Calculated properties

According to HSE06 hybrid DFT, a vacant Al site in θ-Al2O3 (charge -1, spin 1, on the Al site with 4 O at a mean 1.77 Å, about C2h symmetry, nucleus: Al with 6 O at 1.89 to 1.96 Å, part of the defect, 3.61 Å from the atom with the most spin) (remark: the isotropic part lacks core polarization) has a principal ²⁷Al hyperfine value (smallest in size) of 0.26 MHz, a principal ²⁷Al hyperfine value (middle in size) of -0.97 MHz and a principal ²⁷Al hyperfine value (largest in size) of -1.00 MHz.
According to HSE06 hybrid DFT, a N interstitial in wurtzite AlN (P6_3mc, no. 186) (charge 0, spin 1/2, about Cs symmetry, nucleus: Al with 4 N at 1.87 to 1.90 Å, 4.44 Å from the atom with the most spin, mean of 2 alike) (remark: the isotropic part lacks core polarization) has a principal ²⁷Al hyperfine value (smallest in size) of 3.35 MHz, a principal ²⁷Al hyperfine value (middle in size) of 3.41 MHz and a principal ²⁷Al hyperfine value (largest in size) of 5.28 MHz.
According to HSE06 hybrid DFT, an Al interstitial in Si-I (charge +2, spin 1/2, about Td symmetry, nucleus: Al with 10 Si at 2.48 to 2.77 Å, part of the defect and with the most spin) (remark: the isotropic part lacks core polarization) has a principal ²⁷Al hyperfine value (smallest in size) of 1392 MHz, a principal ²⁷Al hyperfine value (middle in size) of 1392 MHz and a principal ²⁷Al hyperfine value (largest in size) of 1392 MHz.